Calculated properties

When monoclinic Tc$_5$Au$_9$Tl$_{26}$ (P2$_1$/m) (no spin) is calculated with r2SCAN, the E$_f$ is 0.02 eV/atom.
We ran r2SCAN+rVV10 on FeIrGa (Imm2) and found that its E$_f$ is -0.22 eV/atom.
When orthorhombic Ca$_3$MgSn$_2$ (Immm) (no spin) is calculated with r2SCAN, the E$_f$ is -0.56 eV/atom.
We ran r2SCAN+U on triclinic La$_3$TiO$_6$ (P$\bar{1}$) and found that its E$_f$ is -3.62 eV/atom.
When monoclinic LaHfTaO$_6$ (P2$_1$/m) is calculated with r2SCAN+rVV10, the E$_f$ is -3.63 eV/atom.
When trigonal Zr$_2$WSe$_7$ (P$\bar{3}$m1) is calculated with r2SCAN+rVV10, the E$_f$ is -0.81 eV/atom.
We ran r2SCAN+rVV10 on orthorhombic NiSi$_2$S$_5$ (I2$_1$2$_1$2$_1$) and found that its E$_f$ is -0.64 eV/atom.
When trigonal Ta$_2$Mn$_3$Ge (P$\bar{3}$m1) is calculated with r2SCAN, the E$_f$ is -0.09 eV/atom.
When monoclinic Co$_3$TiS$_5$ (Cm) is calculated with r2SCAN+rVV10, the E$_f$ is -0.74 eV/atom.
When ThGaAl (P-6m2) is calculated with r2SCAN, the E$_f$ is -0.65 eV/atom.
When tetragonal Ti$_2$FeIr (P4/mmm) is calculated with r2SCAN, the E$_f$ is -0.64 eV/atom.
When monoclinic Zr$_2$Nb$_4$Mn$_{12}$Ga$_9$C$_9$ (C2/m) is calculated with r2SCAN, the E$_f$ is -0.33 eV/atom.
When monoclinic YNiHfN$_3$ (C2) is calculated with r2SCAN, the E$_f$ is -1.38 eV/atom.
We ran r2SCAN on monoclinic Ba$_2$GaSe$_3$ (C2) and found that its E$_f$ is -1.78 eV/atom.
When monoclinic GaNbWO$_6$ (P2$_1$) is calculated with r2SCAN, the E$_f$ is -2.38 eV/atom.
We ran r2SCAN on tetragonal TaFeC (P4/mmm) and found that its E$_f$ is -0.21 eV/atom.